DFT results

At the hybrid DFT (HSE06) level, orthorhombic TaMoAsP (Imm2, No. 44) shows a computed band gap of 0.0 eV.